Simulation summary

When TiPd2TlO5 (Pmmm, no. 47) is calculated with r²SCAN (remark: the magnetic order is undecided), the magnetic moment is 0.0 μB per atom.